DFT results

formula & symmetry & system & functional & remark & result \\
\hline
N_O defect near the interface between amorphous Al2O3 and the amorphous InGaZnO4 beneath it & - & in the amorphous InGaZnO4, 6.6 Å away from interface 2 & HISS & one site in one model; includes a wider rearrangement of the stack; an unsure charge correction; the same calculation in HSE06 missed its lab check & thermodynamic charge-state transition energy (+5/-1) measured from the valence band top of amorphous InGaZnO4 2.51 eV \\
slab model of the orthorhombic Pca21 ZrO2 (011) surface (free-standing, 12 cation layers) & - & c-axis polarization, 1×2 surface periodicity, positive face gaining and negative face losing 1 O²⁻ per 76 Å² & LDA on r2SCAN+rVV10 geometries & not checked against measurements; the bare film is only metastable & energy change ΔE on adding charges to the faces of the bare film, per pair (negative if exothermic) -3.283 eV \\
Si(001) with an overlayer of SiO2 & - & Si atom (bonded to 1 O at 1.68 Å and 3 Si at 2.34 to 2.35 Å; 2.0 Å from the defect's centre; 0.7 Å into the Si from the interface) at a regular Si-Si bond with added H (charge +1; 0.1 Å into the Si from the interface) in a stack & HSE06 ΔSCF & atoms' shifts narrowly missed their lab check; one small model of the interface; the passivant doesn't stay bonded at the defect; the named bond stays whole, and another breaks; the frozen core made Si's shifts 12% too large in test molecules & Si 2p core-level shift relative to the same atom in the defect-free structure 0.45 eV \\
4H-SiC & P63mc & Sc on Si's site next to a vacancy of Si, on the hexagonal site of Si and the quasi-cubic site of Si, net spin 3 μB at charge -2 and 2 μB at charge -3 & HISS & the same atoms are lower as another defect; the spin is unsure; the pair isn't bound at some charges; such barriers missed their lab check, and real ones can be far lower & Marcus barrier height for electron trapping at the defect with charge -2 0.02 eV \\
non-defective Si-O bond near the SiO2-on-Si0.75Ge0.25(001) interface (Si0.75Ge0.25 strained to Si) & - & 0.8 Å into the amorphous SiO2 from interface 1, total charge 0, reaction: Si-O + HF → Si-F + H-O & RPBE & one path at one site in one model; not checked against measurements & forward barrier height 1.64 eV; energy of the transition state relative to the final state 0.30 eV; reaction energy ΔEr (EFS − EIS) 1.34 eV \\
Ir(111)-(2×2)-O (θ = 1/4, fcc sites) & - & surface Ir atom (bonded to 9 Ir, and to Cl and W of the adsorbate; 1.2 Å below the adsorbate-free surface's top heavy atom) beside reacted WOCl4 (split into Cl3OW (on Ir and O) and Cl (on Ir)), 0.98 nm⁻² coverage & r2SCAN ΔSCF on r2SCAN+rVV10 geometries & its lab check passed, but had no case like this; other products may be lower & Ir 4f7/2 binding energy (referenced to the Fermi level, calibrated to one measured line) 60.45 eV; XPS chemical shift of Ir 4f7/2 from the substrate component -0.36 eV; initial-state contribution to the Ir 4f7/2 core-level shift relative to the substrate peak -0.36 eV; Ir 4f7/2 XPS shift due to final-state effects, measured from the substrate's own peak 0.00 eV \\
a-InGaZnO4 obtained at a quenching rate of 270 K ps⁻¹ & - & O atom (bonded to 1 In, 1 Ga and 2 Zn; 3.01 Å from the defect) at interstitial H (charge +1; as a hydroxyl; nearest metals Zn at 2.6 Å, In at 2.6 Å, In at 2.7 Å, Zn at 2.9 Å and Ga at 3.2 Å) & r2SCAN & not checked against measurements; a learned potential made the glass; includes a lasting rearrangement of the glass; without the cell's charged background, about 0.2 eV higher per unit of positive charge; with the core hole its sign may differ & initial-state O 1s core-level shift (CLS) from the mean O binding energy in the defect-free film -0.11 eV; initial-state chemical shift of the O 1s XPS binding energy from the same atom's defect-free value 0.03 eV \\
ZB gallium(III) arsenide & - & interstitial chromium (Cr_i), defect charge +1, spin moment 5 μB, phonon-electron scattering not included & r2SCAN + T-matrix and Boltzmann transport & this method missed its lab check on dopants that give free carriers; the defect's scattering is probably a little low; leaves out scattering by the defect's spin or reorientation & lattice contribution to the thermal conductivity at 300 K with 1 × 10¹⁷ defects per cm³ 42.5 W/(m K); 300 K lattice thermal conductivity at a defect density of 1E18 cm-3 42.1 W/(m K); κ_lat(300 K) at a defect concentration of 1×10¹⁹ cm⁻³ 38.4 W/(m K); 300 K lattice thermal conductivity at a defect density of 1E20 cm-3 25.0 W/(m K); κL at 300 K with 1 × 10²¹ defects/cm³ 10.6 W/(m K) \\
a 4-atom Mn cluster on α-cristobalite SiO2(101) with 2.4 OSiMe3 and 2.4 OH per nm² & - & lowest form found, unreacted with the surface & HSE06+D3(BJ)//r2SCAN+rVV10 & the same calculation in r2SCAN+rVV10 missed its lab check; may include a change of the surface itself; an atom lies within the surface; rests on an intact structure that is metastable against reacting with the surface; its magnetic state differs between methods & average binding energy per atom of the supported cluster, free-atom reference (positive = bound) 0.89 eV; energy to split into supported clusters of 2 and 2 atoms 2.00 eV \\
Ge(110), with one F on each top Ge atom & - & etch step (*Ge)GeF3 + *Ge-F → *Ge + *Ge + GeF4(g) (GeF4 leaving, with a neighbour's F; once the site has reacted with 2 F2), 1.36 nm² cell & r2SCAN+rVV10 & not checked against measurements; may include the relief of strain in an etched pit; other bonds change too & reaction energy, products adsorbed (before desorption) 1.01 eV \\
oxidation of the Si-Ge bond in the SiGe cluster model Si(OH)3-Ge(SiH3)3 by aqueous peracetic acid & - & stepwise oxidation mechanism, 3 additional explicit waters, etchant concentration 1 mol/L & PBE0-D3(BJ)/SMD//B3LYP-D4 & this method missed its lab check; the change with temperature is unreliable; ωB97M-V's barriers for Ge and SiGe are far above those from measured etch rates & log10 of the Eyring rate constant per bond (s⁻¹) at 80 °C and 1 M etchant 0.7 \\
bare (111)-oriented aluminum surface & - & N atom (bonded to 2 C and Zr; one of 2 alike) of intact adsorbed Zr(NMe2)4, 0.91 nm⁻² coverage & r2SCAN ΔSCF on r2SCAN+rVV10 geometries & not checked against measurements; the hole is probably overscreened in this small cell; a charge-transfer final state, so the main line may lie higher & N 1s XPS chemical shift vs. N bonded to 2 C and Zr in gas-phase Zr[N(CH3)2]4 (adsorbate-free surface work function added) -0.32 eV; final-state (screening) part of the N 1s shift (relative to N bonded to 2 C and Zr in gaseous Zr(NMe2)4, after adding the adsorbate-free surface's work function) -1.77 eV \\
amorphous In-Ga-Zn oxide (In:Ga:Zn = 10:1:1) & - & O atom (bonded to 3 In; to 4 In without the defect; 3.29 Å from the defect) at an O vacancy (charge +2; the missing O was bonded to 2 In and 1 Zn; nearest metals In at 2.4 Å, Zn at 2.5 Å, In at 2.6 Å, In at 3.3 Å and In at 3.6 Å) & r2SCAN & such values missed their lab check; a learned potential made the glass; the structure isn't a minimum in HSE06; includes a lasting rearrangement of the glass & ¹⁷O quadrupole coupling constant (C_Q) 5.43 MHz; electric-field-gradient (EFG) asymmetry η 0.31 \\
regular O atom near the interface of SiO2 on 4H-SiC(1-100) & - & 1.2 Å into the amorphous SiO2 from interface 2, total charge +1, reaction: H in a bond of the channel → H on the interface's O & r2SCAN + transition-state theory with a kT/h prefactor & one path at one site in one model; the bonds that change differ from those named; not checked against measurements & log10 of the zero-point-energy-corrected forward reaction frequency in Hz (s⁻¹) at 125 °C 3.3; log10 of the zero-point-energy-corrected forward reaction frequency in Hz (s⁻¹) at 400 °C 7.5; decadic logarithm of the ZPVE-corrected rate constant of the reverse reaction in s⁻¹ at 125 °C -10.2; decadic logarithm of the ZPVE-corrected rate constant of the reverse reaction in s⁻¹ at 400 °C -0.5 \\
Cu at the coincidence interface of Mo(110) with two sheets of graphene & - & one solute atom per 1.12 nm², matched at 16:22 surface cells, rotated by 6.2°, graphene strained by -0.1% and -2.6% & rev-vdW-DF2 & the same calculation in r2SCAN missed its lab check; an idealized interface, with no sites tried inside the graphene & effect of solute on work of separation, per solute atom, Rice-Wang (positive = cohesion-enhancing, negative = embrittling), Mo-side fracture surface carrying the solute -0.01 eV \\
bare rutile TiO2(110) & - & ordered monolayer of the phosphonic acid C11H25O3P (R-PO(OH)2 → RPO3H* + H*, R = undecyl, H* on a surface anion), 3.49 molecules/nm², 2 per cell & rev-vdW-DF2 & sensitive to the slab's thickness; protons moved, so the layer isn't quite the equation's product & number of gauche defects in the tails 0 per cell; average number of bonds anchoring the adsorbate to the surface 1.5 per molecule; average length of the bonds between the molecule's oxygen and surface titanium 2.08 Å \\